Computed values

With PET-OMat-S (machine-learned potential), we obtain for a neutral indium vacancy in trigonal lithium indium telluride in P3m1, No. 156 (36-atom cell, from the pure elements) a defect formation energy of 1.77 eV.
Calculations on a neutral Ge vacancy (site 4 of 4) in Ge4Si in P-1 (30-atom cell, Ge-rich) with BLYP (remark: doubtful) yield a defect formation energy of 2.23 eV.
With r²SCAN, we obtain for a neutral nickel vacancy in nisbite (nickel diantimonide) (24-atom cell, Ni-rich) a defect formation energy of 1.82 eV.
Calculations on a neutral silicon antisite on the chromium site in C40 chromium disilicide (27-atom cell, Cr-rich) with LDA (remark: doubtful: it includes the strain energy of another functional's geometry) yield a defect formation energy of 5.07 eV.